Simulation summary

HSE predicts that monoclinic ZnMg$_3$Si$_4$N$_8$ (C2) has an energy of mixing from ZnSiN2 and MgSiN2 in the I-42d structure of -1.848 meV/atom.